First-principles data

We ran TPSS on Cr3C2 [Cmcm] (-1.2% uniaxial strain along [010]) and found that its density of states within about 0.2 eV of the Fermi energy is 0.750 states/eV per atom.